DFT results

HSE06 on r²SCAN geometries run on a-InGaZnO4 (low density, 4.75 g/cc), Zn atom (bonded to 4 O; 3.27 Å from the defect) at an O vacancy (charge +2; the missing O was bonded to 1 In and 2 Ga; nearest metals In at 2.5 Å, Ga at 2.6 Å, Ga at 2.8 Å, Zn at 3.3 Å and Zn at 3.3 Å) (remark: such values missed their lab check; a learned potential made the glass) finished: ⁶⁷Zn NQCC (C_Q) = 25.4 MHz